Simulation summary

Task: estimate the r²SCAN result for CoGeLi<sub>2</sub> (F-43m).
Answer: formation energy -0.17 eV per atom